Formula  Theory  Remark  k_edge per path for hopping along the step foot (T = 25 °C) [s⁻¹]  k_edge per path for hopping along the step foot (T = 100 °C) [s⁻¹]  k_edge per path for hopping along the step foot (T = 250 °C) [s⁻¹]  k_edge per path for hopping along the step foot (T = 400 °C) [s⁻¹]
a single Rh adatom at a B step (with a triangular microfacet), with Mg in every second site of its edge, of Rh(111)  transition-state theory on PBEsol  the same calculation in r2SCAN+rVV10 missed its lab check on barriers; the adatom is metastable, as it's lower once it enters or rearranges the surface; the added element's arrangement is assumed  2.3  600  340000  1.1e+07
a single Ru adatom at an A step (with a square microfacet), with Sb in every third site of its edge, of Ru(0001)  transition-state theory on RPBE with PBEsol's prefactor  the same calculation in r2SCAN+rVV10 missed its lab check on barriers; the adatom is metastable, as it's lower once it enters or rearranges the surface; functionals disagree on its spin; the added element's arrangement is assumed  8.9e-12  5.6e-07  0.17  180
single Ir adatom at a B-type step on Ir(111) with Ti in every other edge site  transition-state theory on PBEsol with r2SCAN+rVV10's prefactor  the same calculation in r2SCAN+rVV10 missed its lab check on barriers; the adatom is metastable, as it's lower once it enters or rearranges the surface; the added element's arrangement is assumed  0.0041  3.3  6800  460000
Co/Cu(100), single adatom at a close-packed step  transition-state theory on PBEsol with r2SCAN+rVV10's prefactor  the same calculation in r2SCAN+rVV10 missed its lab check on barriers  99000  3.3e+06  1.8e+08  1.7e+09
isolated aluminum adatom at a B step on Al(111)  transition-state theory on r2SCAN+rVV10  this method missed its lab check on barriers  78000  2.8e+06  1.6e+08  1.5e+09
Au/Mo(110), single adatom at a close-packed step  transition-state theory on PBEsol with r2SCAN+rVV10's prefactor  the same calculation in r2SCAN+rVV10 missed its lab check on barriers  2.5e+07  2.2e+08  2.5e+09  9.8e+09